NH₂/NH-terminated a-Si₃N₄, reconstructed, then dosed with HF at 5.2 nm⁻², recoil ejection of NH3 from the surface, single trajectory, 0.5899 eV kick to the whole NH₃ along the outward normal, not covalently bound, N 2.21 Å below the topmost atom, 1.16 nm² surface cell at 0 K by r²SCAN molecular dynamics (remark: may be off, as the trajectory didn't conserve energy well; a learned potential made the glass) → rise in potential energy 181.3 fs into the simulation 0.40 eV, rise in potential energy 214.3 fs into the simulation 0.41 eV
Pca2₁ HfO₂ with 6.25% Sc on cation sites, compensated by vacancies on 1.56% of O sites, (001) epitaxial film, biaxial strain of 0%, alloy modelled by one Hf₃₀Sc₂O₆₃ SQS, spatially uniform switching where the spacer layers turn polar and the polar layers turn into spacers by HSE06 on r²SCAN+rVV10 geometries → theoretical band gap Eg (at the transition state) 5.65 eV
amorphous Ga-Zn oxide (Ga:Zn = 1:2), Zn atom (with a share of the trapped electrons; neighbours O at 1.86 and 2.18 Å; nearest metal Ga at 2.42 Å; 2.61 Å from the defect) at interstitial H (charge -1; as a hydroxyl; nearest metals Ga at 2.5 Å, Zn at 2.6 Å, Zn at 2.7 Å, Zn at 2.8 Å and Ga at 2.8 Å) by DFT-r2SCAN (remark: a learned potential made the glass; metals trap two of the electrons, and in HSE06 such forms are almost never as stable as charge +1) → increase in s-electron count within the atomic sphere relative to the same atom without the defect 0.13
α-GaN, complex formed by a N self-interstitial and a Fe dopant on a Ga site, charge 0, spin 2, about Cs symmetry, nucleus: Fe with 5 N at 1.77 to 2.06 Å, part of the defect and with the most spin by DFT-HSE06 → net spin within the atom's Voronoi cell 3.551 electrons, s-orbital spin population in the atom's PAW sphere 0.016 electrons, net p-electron spin within the atom's projector augmented-wave sphere 0.063 electrons, d-orbital spin population in the atom's PAW sphere 3.385 electrons
aqueous-phase Si–N bond scission by F⁻/NH₄⁺ in the SiN_x model cluster Si(NHSiH₃)(OH)₂-NHSiH₃, 1 M pre-complexed etchant, +3 explicit H2O, associative route by PBE0-D3(BJ)/SMD//B3LYP-D4 (remark: this method missed its lab check; ωB97M-V's Si-N barriers are far below those from measured etch rates) → activation free energy at 25 °C (largest rise from the reactants or any earlier minimum) 47.7 kJ mol⁻¹, log10 of the pseudo-first-order Eyring rate constant per bond in s⁻¹ at 25 °C and 1 mol/L preassociated etchant 4.4
AlH(CH3)2 adsorbed on Al-terminated NiAl(100) by RPBE//rev-vdW-DF2 (remark: the same calculation in rev-vdW-DF2 missed its lab check on binding energies; some starts fell apart, so it may be short-lived) → Gibbs free energy change on adsorption (harmonic) at 200 °C and 10 Pa -0.12 eV, Gibbs free energy change on adsorption (harmonic) at 300 °C and 10 Pa 0.15 eV, Gibbs free energy change on adsorption (harmonic) at 400 °C and 10 Pa 0.42 eV
a-Ga₂O₃, O atom (neighbours Ga at 1.84 Å (which has 4 O), Ga at 1.85 Å (4 O), Ga at 2.11 Å (6 O); 3.77 Å from the defect) at an O vacancy (charge +2; the missing O was bonded to 3 Ga; nearest metals Ga at 1.6 Å, Ga at 2.5 Å, Ga at 2.7 Å, Ga at 3.2 Å and Ga at 3.3 Å) by r²SCAN with a full core hole (remark: such values missed their lab check; a learned potential made the glass) → ΔE_onset (O K-edge XAS, relative to the same atom without the defect) 0.35 eV, defect-induced shift of the same atom's O K-edge absorption centroid 0.08 eV
SiH₂Cl₂ on the bare GaSb(110) surface, coverage 0.63 per nm², reacted: split into SiH2Cl (on Sb) and Cl (on Ga), 1 Si-Cl bond opened by rev-vdW-DF2//r²SCAN+rVV10 (remark: the same calculation in r2SCAN+rVV10 missed its lab check; other products may be lower) → reactive chemisorption energy, gas-phase reference (negative = exothermic) -0.77 eV